r2SCAN run on Au6SrSi (R-3m, #166) finished: interband ε2 (0.5 eV) = 28, interband ε2 (0.75 eV) = 34, interband ε2 (1 eV) = 27, interband ε2 (1.25 eV) = 24, interband ε2 (1.5 eV) = 22, interband ε2 (2 eV) = 24
r2SCAN run on Sn2In2SrBa (P63/mmc, #194) finished: colour CIELAB (L*) = 79, colour CIELAB (a*) = 0.00, colour CIELAB (b*) = 2, colour CIELAB (C*) = 2